Simulation summary

With DFT-PBE, we obtain for a (111) film of Ni3Pd (about 8 Å thick, with Au for the outermost Ni) a ⟨dNN⟩ of 2.518 angstrom, a thickness between the outermost atoms of 7.667 angstrom and a distance from a substituted site to the nearest host atom in the film of 2.716 angstrom.
With DFT-PBE, we obtain for trigonal ScInN2 (space group P3m1, no. 156) a bulk elastic modulus of 130 GPa.
With DFT-PBEsol, we obtain for a substitutional Te dopant in a sheet of As (+2% in-plane biaxial strain, 1 in 32 substituted) (remark: doubtful) a WF of 3.97 eV.
Calculations on tetragonal Fe3Co2Ni (space group P4/mmm, no. 123) with MACE-MPA-0 (machine-learned potential) (remark: without LO-TO splitting) yield a highest optical phonon frequency at Γ of 247 cm⁻¹.
Calculations on ilmenite NiTiO3 (space group R-3, no. 148) with LDA+U yield a largest on-site spin moment of 1.706 Bohr magnetons. Experiment gives NiTiO3 (R-3) an ordered moment of 2.3 μB (for Ni, neutron diffraction).
Calculations on the (10-10) surface of AgCl (space group P63mc) (10.9 Å film) with DFT-PBEsol yield a ⟨dNN⟩ of 2.487 angstrom, a film thickness measured between the outermost atomic centers of 8.293 angstrom and a separation of the closest pair of atoms of 2.449 angstrom.
With DFT-PBEsol, we obtain for zinc-blende ZnSe (space group F-43m) (remark: doubtful) a static dielectric constant κ of 10.3. Measurements on it find a static permittivity of 9.12 (cubic, single crystal, 298 K, constant stress).
With DFT (LDA), we obtain for a (1 0 0) slab of tetragonal VNbO4 (space group P-42_1m, no. 113) (9.4 Å thick film) a DOS within ~0.2 eV of EF of 0.486 states/eV per atom, a spin polarization ratio near the Fermi energy of 70.01 % and a largest on-site spin moment of 1.739 Bohr magnetons.
Calculations on monoclinic Mg2SiGeO6 (space group Cm, no. 8) with MACE-MPA-0+D3(BJ) (machine-learned potential) yield an atomic volume of 9.7 Å^3/atom.
Calculations on the (10-10) surface of 4H-SiC (space group P63mc) (5.3 Å film, hydrogen-capped) with DFT (LDA) yield an IP of 5.28 eV.
With DFT-PBEsol, we obtain for a freestanding sheet of In2AlGaSe4 an electron affinity of 3.84 eV.
With DFT (LDA), we obtain for the (11-20) surface of Al3PAsSb (space group P3m1) (8.2 Å film) an IP of 5.27 eV.
With DFT-PBE, we obtain for a Pd atom occupying a Pt lattice site in cubic SrPt2 (space group Fd-3m, no. 227) (1 in every 16 substituted) a DOS within ~0.4 eV of EF of 0.568 states/eV per atom.
With DFT-PBE, we obtain for monoclinic Pd3Bi2Se2 (space group C2/m, no. 12) an enthalpy of formation of -0.36 eV atom⁻¹.
Calculations on a Ga atom occupying an Al lattice site (next to 4 Ag and 8 Al) in orthorhombic AgAl3 (space group Cmmm, no. 65) (1 in every 24 substituted) with DFT-PBEsol yield a cell parameter a of 5.642 angstrom, a unit-cell parameter b of 8.012 angstrom, a unit cell dimension c of 2.885 angstrom, an average distance from the impurity site to the 12 nearest atoms of 2.857 angstrom and a relative variation of the volume per atom of 0.074 %.
Calculations on a (110) thin film of W (around 11 angstroms thick, outermost tungsten swapped out for tantalum) with DFT-PBE yield a calculated energy gap of 0.00 eV.